Calculated properties

Calculations on a (001) film of Cu3Al2 (about 10 Å thick ({103} on the underlying tetragonal axes), with Co for the outermost Al) with DFT (PBEsol) yield a spin polarization near the Fermi level of -52.46 % and a highest spin magnetic moment among all atomic sites of 1.151 μB.

Calculations on the (111) L12-ordered CoPd3 surface (slab thickness = 8.9 Å) with AM05 yield a spin polarization near the Fermi level of -73.64 % and a highest spin magnetic moment among all atomic sites of 2.147 μB.

Calculations on the (11-20) CoCu surface (space group P-6m2, no. 187) (slab thickness = 4.9 Å) with DFT (PBE) (remark: doubtful) yield a spin polarization near the Fermi level of -65.52 %.

With r²SCAN+rVV10, we obtain for Ge substituting for As in CaCo2As2 (space group I4/mmm) (25% Ge) (remark: doubtful: the average over energy may be far from the value at the Fermi level itself, and can even change the other way) a spin polarization near the Fermi level of 6.72 %.

Calculations on the (111) L12 FeNi3 surface (slab thickness = 8.1 Å) with PW91 (remark: doubtful) yield a spin polarization near the Fermi level of -63.41 %.

With RPBE, we obtain for a (311) thin film of metallic rhodium (Rh) (around 11 angstroms thick, outermost rhodium swapped out for cobalt) a spin polarization near the Fermi level of -15.54 % and a highest spin magnetic moment among all atomic sites of 2.010 μB.

Calculations on the (110) CsCl-type CoFe surface (slab thickness = 9.9 Å) with DFT-LDA (remark: doubtful) yield a spin polarization near the Fermi level of -55.68 %.

With r2SCAN meta-GGA, we obtain for a neutral Ti vacancy in HfTi2VO8 (space group Cmmm) (24-atom cell) (remark: doubtful) a spin polarization near the Fermi level of -30.58 %.

With DFT-LDA, we obtain for an ultrathin sheet of Se4SnV (space group C2/m, no. 12) (number of layers: 2) (remark: doubtful) a spin polarization near the Fermi level of 1.15 %.

Calculations on MnOsTi2 (space group Fm-3m, no. 225) with RPBE (remark: doubtful) yield a spin polarization near the Fermi level of -49.54 % and a highest spin magnetic moment among all atomic sites of 0.974 μB.

Calculations on a (001) film of TiAu2 (about 13 Å thick, with Hg for the outermost Au) with WC (remark: doubtful) yield a spin polarization near the Fermi level of 1.30 %.

With DFT-LDA, we obtain for a neutral vacancy on the strontium sublattice in Mg4SrTi (space group P-6m2, no. 187) (36 atoms/cell) a spin polarization near the Fermi level of -4.97 % and a highest spin magnetic moment among all atomic sites of 0.651 μB.

With DFT (PBEsol), we obtain for O6RuSr2Zr (space group P4/mmm, no. 123) a spin polarization near the Fermi level of -9.93 % and a highest spin magnetic moment among all atomic sites of 0.578 μB.

Calculations on a neutral vacancy on the sulfur sublattice (next to 3 Al and 1 Fe) in Al4FeHgS8 (space group F-43m, no. 216) (28 atoms/cell) with DFT (PBEsol) yield a spin polarization near the Fermi level of -91.10 %, a net spin magnetic moment per cell of 6.039 μB and a highest spin magnetic moment among all atomic sites of 2.756 μB.

Calculations on an ultrathin sheet of S3SeSnV with DFT (PBEsol) yield a spin polarization near the Fermi level of 37.79 % and a highest spin magnetic moment among all atomic sites of 0.694 μB.

Calculations on MnFeNi2 (space group I-4m2) with DFT (PBEsol) (remark: not the ground state) yield a spin polarization near the Fermi level of -23.23 % and a highest spin magnetic moment among all atomic sites of 3.036 μB.

Calculations on the (0001) surface of Co3Ru (space group P63/mmc) (6.0 Å film) with DFT (PBEsol) yield a spin polarization near the Fermi level of 20.87 % and a highest spin magnetic moment among all atomic sites of 1.275 μB.

With DFT (PBEsol), we obtain for the (110) L10 FeNi surface (space group P4/mmm, no. 123) (slab thickness = 3.5 Å) (remark: doubtful) a spin polarization near the Fermi level of -56.80 %.

With DFT-LDA, we obtain for D03 triiron silicide (remark: doubtful: the average over energy may be far from the value at the Fermi level itself, and can even change the other way) a spin polarization near the Fermi level of 25.68 %.

With DFT (PBE), we obtain for AsFe4Li4P2Sb (space group I4mm, no. 107) a spin polarization near the Fermi level of -21.96 % and a highest spin magnetic moment among all atomic sites of 0.242 μB.

With vdW-DF-cx, we obtain for a cobalt substitutional in elemental silver (Ag) (space group Fm-3m, no. 225) (sublattice concentration 1/27) a spin polarization near the Fermi level of -31.78 %, a net spin magnetic moment per cell of 1.202 μB and a highest spin magnetic moment among all atomic sites of 1.614 μB.

Calculations on MoN4NbTi2 (space group P3m1, no. 156) with DFT (PBEsol) yield a spin polarization near the Fermi level of -0.43 % and a highest spin magnetic moment among all atomic sites of 0.344 μB.

Calculations on the (001) Co3Fe2 surface (space group I4/mmm, no. 139) (slab thickness = 7.1 Å) with DFT (PBE) yield a spin polarization near the Fermi level of -53.29 % and a highest spin magnetic moment among all atomic sites of 2.606 μB.

With DFT (PBE), we obtain for Ni (space group Fm-3m) (remark: doubtful: the average over energy may be far from the value at the Fermi level itself, and can even change the other way) a spin polarization near the Fermi level of -68.95 %.

With DFT (PBE), we obtain for the (010) MnPd4Zn surface (space group P2_1/m, no. 11) (slab thickness = 6.2 Å) (remark: not the ground state; doubtful) a spin polarization near the Fermi level of -5.10 %.

With DFT (PBE), we obtain for a (11-20) thin film of CuPt (~10 Å slab cut parallel to {110} of the cubic parent structure, with Co occupying the outermost Cu sites) a spin polarization near the Fermi level of -57.55 % and a highest spin magnetic moment among all atomic sites of 2.115 μB.

Calculations on a neutral vacancy on the cobalt sublattice in inverse Heusler CoMn2Si (32 atoms/cell) with DFT (PBEsol) (remark: doubtful: the average over energy may be far from the value at the Fermi level itself, and can even change the other way) yield a spin polarization near the Fermi level of 67.13 %.

Calculations on the (10-10) NiAs-type chromium monoantimonide surface (space group P6_3/mmc, no. 194) (slab thickness = 3.5 Å) with r2SCAN meta-GGA (remark: doubtful: a reported test of magnetic order or of stability may not show what is said of it) yield a spin polarization near the Fermi level of -10.09 %.

Calculations on the (11-20) surface of NiAg (space group P-6m2) (6.8 Å film) with DFT (PBE) (remark: doubtful) yield a spin polarization near the Fermi level of -68.97 %.

Calculations on the (11-20) CrPtTe2 surface (space group P-3m1, no. 164) (slab thickness = 8.3 Å) with DFT-LDA (remark: doubtful) yield a spin polarization near the Fermi level of 21.34 %.

Calculations on a (11-20) thin film of AlCu (around 8 angstroms thick, outermost aluminum swapped out for cobalt) with DFT (PBEsol) yield a spin polarization near the Fermi level of -22.02 % and a highest spin magnetic moment among all atomic sites of 0.746 μB.

With DFT (PBEsol), we obtain for L21 AlCo2V (remark: doubtful: the average over energy may be far from the value at the Fermi level itself, and can even change the other way) a spin polarization near the Fermi level of 49.35 %.